Simulation summary

oxidative addition reaction Ru(CH₂CHCHCH₂)(CO)₂ + GeH₄ → RuH(CH₂CHCHCH₂)(GeH₃)(CO)₂ in the gas phase by PBE0-D3(BJ) on a saddle from the learned potential OrbMol-v2 (remark: not checked against measurements; DFT didn't confirm this saddle) → singlet transition-state energy without ZPE relative to the free reactants 41.4 kJ/mol
ligand-exchange pathway from RuHF₄ + BH₃ to RuH₂F₃ + BH₂F in the gas phase by PW6B95-D3(BJ) on a saddle from the learned potential OrbMol-v2 (remark: not checked against measurements; DFT didn't confirm this saddle) → transition-state electronic energy relative to the separated reactants (doublet path, step 2 of 2) -50.4 kJ/mol